First-principles data

Crystal	System	Method	Remark	Result
third transition state in the aqueous cleavage of the Si-O bond of Si(OSiH3)2(OH)-OSiH3 (a cluster model of SiO2) by NH2OH (by its O)	3 further explicit waters, etchant at 1 mol/L, associative path; at this point: Si-O breaks	B3LYP-D4/C-PCM	-	Si–O distance to the leaving group 2.196 Å; modulus of the imaginary frequency ωi 94 cm⁻¹
1H-WS2 monolayer, free-standing, with two side-by-side S vacancies in the upper S plane and one Au atom	at the top of the penetration barrier	r2SCAN+rVV10	-	z (mid-plane of the sheet = 0) -0.25 Å; atoms-in-molecules (AIM) charge on Au -0.47 e; site-projected moment of Au (Hirshfeld scheme) 0.06 Bohr magnetons; total magnetisation 1 Bohr magnetons; shortest Au–S distance d_min 2.38 Å; shortest Au–W distance d_min 2.42 Å
H2S adsorbed on amorphous SiO2 with 4.1 OH per nm²	coverage 0.69 per nm², intact	CCSD(T)-corrected RPA+rSE//r2SCAN+rVV10	this method missed its lab check; one small patch, and a learned potential made the glass; the surface is metastable, as it has a lower form	ΔE_ads (negative means binding) -0.45 eV
the reaction CO2* → CO* + O* on Ru(10-15) precovered with 8.9 O per nm²	1.35 nm² cell	r2SCAN+rVV10//rev-vdW-DF2	the same calculation in rev-vdW-DF2 missed its lab check on clean surfaces' barriers; the layer rearranges into a higher form than its reference, and a lower one may exist; the barrier may be too high, as the path starts above the reactants' lowest state; the search may have missed a lower arrangement of the layer	activation barrier for the back reaction starting from separately adsorbed products 0.94 eV
alpha-gallium nitride	interstitial Co atom (Co_i), charge +2, spin 3/2, about C3v symmetry, nucleus: Ga with 4 N at 1.84 to 2.09 Å and 1 Co at 2.33 Å, 2.33 Å from the atom with the most spin, mean of 3 alike	DFT-HSE06	-	CQ(⁶⁹Ga) -51.0 MHz; quadrupolar asymmetry parameter ηQ 0.45; spin density integrated over the atom's Voronoi cell -0.005 electrons; net s-electron spin within the atom's projector augmented-wave sphere -0.003 electrons; PAW-sphere p spin population of the atom -0.001 electrons; atomic d spin population ρd (PAW sphere) -0.001 electrons
ionizing electron–Ir(OAc) collision yielding neutral Ir, a rearranged OAc cation and 2 free electrons in the gas phase	-	B2GP-PLYP-D3(BJ)//ωB97X-D3(BJ)	not checked against measurements; a ground state's spin is unsure	thermodynamic threshold energy at 0 K 10.68 eV
amorphous In-Ga-Zn oxide (In:Ga:Zn = 1:1:4)	O atom (bonded to 2 Ga and 2 Zn at 1.91 to 2.05 Å), defect-free, quenched sample 2	HSE06 on r2SCAN geometries	such values missed their lab check; a learned potential made the glass; the sign means little, as η is near 1	¹⁷O quadrupole coupling constant (C_Q) -2.31 MHz
a-InGaZnO4 obtained at a quenching rate of 270 K ps⁻¹	O atom (bonded to 1 In, 1 Ga and 2 Zn; 2.77 Å from the defect) at an O vacancy (charge 0; the missing O was bonded to 1 In and 2 Zn; nearest metals Zn at 1.4 Å, In at 1.7 Å, Zn at 1.8 Å, In at 3.2 Å and Zn at 3.5 Å)	DFT-r2SCAN	not checked against measurements; a learned potential made the glass; the structure isn't a minimum in HSE06; with the core hole its sign may differ	initial-state O 1s binding energy relative to the average for oxygen in the defect-free film 0.46 eV; initial-state O 1s core-level shift (CLS) from the same atom's binding energy in the pristine structure 0.11 eV
a shorted capacitor of polar (Pca21) Hf0.5Zr0.5O2 (111) between Ru(0001) electrodes	6 cation planes thick, ordered alloy, hcp Ru strained to fit the film, abrupt single-domain model, polarization counted from cubic fluorite, with 1/2 O removed and 1/2 F added for each outermost cation at its top interface, polarized away from the top interface, at the interface that the polarization points away from	r2SCAN+rVV10	not checked against measurements	areal density of Hf(film)–Ru(electrode) contacts 15.5 per nm²; closest Hf(film)···Ru(electrode) contact 2.91 Å; average length of interfacial contacts between Hf atoms of the film and Ru atoms of the electrode 3.44 Å; areal density of Zr(film)–Ru(electrode) contacts 13.3 per nm²; closest Zr(film)···Ru(electrode) contact 2.92 Å; average length of interfacial contacts between Zr atoms of the film and Ru atoms of the electrode 3.35 Å
diamond cubic silicon	Cl–S complex (Cl_i–S_Si), charge 0, spin 1/2, about Cs symmetry, nucleus: Si with 4 Si at 2.35 to 2.36 Å, 3.4 Å from the atom with the most spin	PBEsol on HSE06 geometries	the isotropic part lacks core polarization	isotropic part of the ²⁹Si hyperfine tensor -24.5 MHz; ²⁹Si anisotropic HFCC A_aniso (A∥ = A_iso + 2A_aniso) 0.76 MHz
isolated Ru adatom on Mg(0001)	-	r2SCAN+rVV10	the adatom is metastable, as it's lower once it enters or rearranges the surface; functionals disagree on its spin	ΔE for adatom–surface atom exchange -2.649 eV
Y substituting for W adjacent to V_S in free-standing monolayer 2H-WS2	-	DFT-HSE06	the spin is unsure; may be a broken-symmetry spin state; such sites, shapes and spins missed their lab check	M_tot (spin only, q = +1) 0.0 Bohr magnetons; M_tot (spin only, q = -1) 0.0 Bohr magnetons
polar orthorhombic (Pca21) HfO2 with Ca on 3.12% of the cation sites and compensating vacancies on 1.56% of the O sites	clamped to the polar phase's (111) plane at +3% biaxial strain, in its own lowest orientation, one quasi-random Hf31CaO63 cell	HSE06 on r2SCAN+rVV10 geometries	not checked against measurements	calculated VBM–CBM gap (counting any defect levels) 5.29 eV
dissociation of adsorbed CH3CH into CH2CH* and H* on Si-terminated CoSi2(111)	-	optB88-vdW//rev-vdW-DF2	the same calculation in rev-vdW-DF2 missed its lab check	energy barrier for the surface reaction from the adsorbed initial state 1.16 eV
antipolar Pbca phase of ZrO2 with 12.5% Te substitution on the cation sublattice	σ = 0, single SQS configuration, Zr28Te4O64	r2SCAN+rVV10	-	average Bader charge of Te 2.48 e; average Bader charge of Zr 2.69 e; average Bader charge of O -1.33 e
gaseous HfCp(NMe2)3	name: (cyclopentadienyl)tris(dimethylamido)hafnium	B2GP-PLYP-D3(BJ)//ωB97X-D3(BJ)	not checked against measurements	IP_vert 7.14 eV; ionization energy (adiabatic) 6.72 eV
amorphous Al2O3 film between (110)-oriented molybdenum electrodes	O atom (bonded to 3 Al at 1.75 to 1.85 Å; 3.2 Å into the amorphous Al2O3 from the electrode's outer plane) in a stack	DFT-r2SCAN	one small model of the interface; the stack has a lower, rebuilt form	O Bader charge (ground state) -1.72 e; number of screening electrons drawn onto the core-hole atom in states within roughly 1 eV of the Fermi energy 0.00
β-Si3N4(0001) with 6.0 NH2 and 6.0 NH per nm²	reaction N-Ta(NtBu)(NEt2)2* + NH3 → N-Ta(NtBu)(NH2)(NEt2)* + HNEt2 (co-reactant's ligand exchange; following N-H* + Ta(NtBu)(NEt2)3 → N-Ta(NtBu)(NEt2)2* + HNEt2; the grafted Ta is bonded to one NH of the surface), 1.50 nm² cell	transition-state theory on rev-vdW-DF2//r2SCAN+rVV10	r2SCAN+rVV10 missed its lab check on barriers	log10 of the number of barrier crossings per second per free site from the gas at 1 Torr, 100 °C -4.2; log10 of the number of barrier crossings per second per free site from the gas at 1 Torr, 200 °C -2.9; log10 of the number of barrier crossings per second per free site from the gas at 1 Torr, 300 °C -2.0; log10 of the number of barrier crossings per second per free site from the gas at 1 Torr, 400 °C -1.3; log10 k_ads→TS (k in s⁻¹) at 100 °C 1.5; log10 k_ads→TS (k in s⁻¹) at 200 °C 4.0
bare W(110)	reaction C5H14NSi* + NH3 → SiMe3(NMe2) + NH2* at a full inhibitor layer of (dimethylamino)trimethylsilane (bound by SiMe3(NMe2) → SiC5H14N* + ½ H2; 2.0 per nm²), 1.48 nm² cell, gas at 10 Pa	transition-state theory on r2SCAN+rVV10	this method missed its lab check on layers' densities and losses; includes a rearrangement of the surface; the loss may only thin the layer	base-10 logarithm of the per-site net rate in s⁻¹ at 150 °C, assuming no competing reactions -7.5; base-10 logarithm of the per-site net rate in s⁻¹ at 250 °C, assuming no competing reactions -6.1; base-10 logarithm of the per-site net rate in s⁻¹ at 350 °C, assuming no competing reactions -5.0; base-10 logarithm of the per-site net rate in s⁻¹ at 450 °C, assuming no competing reactions -4.3
interstitial fluorine at the (310)[001] Σ5 symmetric tilt grain boundary of fluorite NiSi2	1 solute atom per 0.92 nm²	DFT-r2SCAN	not checked against measurements	interstitial segregation energy from bulk NiSi2 at the lowest-energy segregation site (negative if exothermic) -2.40 eV
Li and In co-doped wurtzite ZnO (8.33% and 8.33% of cation sites, respectively)	σ = 0, single SQS configuration, Zn40Li4In4O48	DFT-r2SCAN	the same calculation in r2SCAN+rVV10 missed its lab check	ε∞ (E ⊥ c) 4.39; ε∞ parallel to c 4.46
gaseous RuBr2(CO)	name: dibromo(carbonyl)ruthenium	CCSD(T)//ωB97X-D3(BJ)	not checked against measurements	IP_vert 9.15 eV; vertical electron affinity 3.19 eV; AEA 3.36 eV; VDE (anion) 3.43 eV
electron-induced loss of a singly charged oxygen cation from gas-phase SeO(OH) leaving neutral Se(OH) and 2 free electrons	-	PBE0-D3(BJ)//ωB97X-D3(BJ)	not checked against measurements	thermodynamic threshold energy at 0 K 17.94 eV
reaction Mo(N(CH3)2)4* → Mo(CH3NCH2)(N(CH3)2)3* + H* on Mo(110) precovered with 1.7 N(CH3)2 per nm²	supercell area of 1.75 nm²	RPBE//rev-vdW-DF2	the reactant is unbound in this method, so this means little	energy barrier for the surface reaction from the adsorbed initial state 0.50 eV